{"compound": "trigonal Pt₃Bi₄Te₂", "space_group": "P31m", "method": "DFT-PBEsol", "cell volume per atom [A^3/atom]": 25.9}
{"compound": "hexagonal Pt₃Ag", "space_group": "P-6m2", "system": "neutral carbon interstitial defect, 36-atom supercell", "method": "HSE12s", "density of states N(E) averaged over approximately E_F ± 0.4 eV [states/eV per atom]": 0.639}